compound; space group; method; remark; result
Hg3ZnTe4; P-43m, cubic; PBEsol; -; a 6.404 Å
MnWCoNi; Fmmm; PBEsol; doubtful: it includes the strain energy of another functional's geometry; formation energy per atom 0.0 eV per atom